Ge5SSe3Te (R3m), at 2 GPa; PBEsol; theoretical E_gap: 0.19 eV
RuInO4 (P21/c); LDA (remark: doubtful: it includes the strain energy of another functional's geometry); formation energy: -1.50 eV atom⁻¹
C16H4F6P2O2 (P-1); rVV10 (remark: doubtful: two programs disagree under rVV10); harmonic average of the effective mass of holes over crystal directions: 2.619 m_e
Y2Ni8SiGe (Immm), biaxial ε_∥ = +1%, (001) plane; PBEsol; density of states within about 0.4 eV of the Fermi energy: 0.650 states/eV per atom; elastic strain energy: 2.468 meV/atom; average in-plane normal stress (+ tensile, − compressive): 2.892 GPa
CrV2NbN4 (R3m); OFR2 (remark: doubtful); net magnetic moment μ: 0.29 μB per atom
Ag2AuSb4 (C2/m), biaxially strained by +1% in the (001) plane, cell otherwise fixed; HSE06 (remark: doubtful: a control may not isolate what it is meant to, or may not be quite as described); density of states within about 0.2 eV of the Fermi energy: 0.422 states/eV per atom
GeSb2S4 (R3m), biaxial ε_∥ = -0.8%, (0001) plane; rev-vdW-DF2; volume per atom: 23.1 Å³/atom
Mg2CdAs2O8 (P-1); r2SCAN (remark: doubtful); harmonic average of the effective mass of holes over crystal directions: 3.403 m_e